DFT results

wurtzite GaN (P6₃mc, #186), B substituting for Ga adjacent to Mg substituting for Ga (B_Ga–Mg_Ga), charge 0, spin 1/2, about C1 symmetry, nucleus: N with 3 Ga at 1.93 to 1.94 Å, with the most spin | r2SCAN on HSE06 geometries | ¹⁴N nuclear quadrupole coupling constant: 4.13 MHz | atomic spin population (Voronoi partitioning): 0.786 electrons
h-BN (P63/mmc), vacancy of B, at the measured lattice, charge 0, spin 1/2, about C2v symmetry, nucleus: N with 2 B at 1.41 Å, 2.76 Å from the atom with the most spin | r2SCAN on HSE06 geometries (remark: may be spin-contaminated) | ¹⁴N nuclear quadrupole coupling constant: 5.43 MHz | atomic spin population (Voronoi partitioning): -0.717 electrons
β-Si₃N₄, Bi substituting for Si (Bi_Si), charge -2, spin 1/2, about Cs symmetry, nucleus: N with 2 Si at 1.67 Å and 1 Bi at 2.17 Å, 2.17 Å from the atom with the most spin | r2SCAN on HSE06 geometries | ¹⁴N nuclear quadrupole coupling constant: -1.48 MHz | atomic spin population (Voronoi partitioning): 0.015 electrons
wurtzite AlN (P63mc), Ca on Al's site next to Zn on Al's site, charge -1, spin 1/2, about Cs symmetry, nucleus: N with 2 Al at 1.85 to 1.86 Å, 1 Zn at 2.03 Å and 1 Ca at 2.19 Å, with the most spin | r2SCAN on HSE06 geometries | ¹⁴N nuclear quadrupole coupling constant: 4.63 MHz | atomic spin population (Voronoi partitioning): 0.677 electrons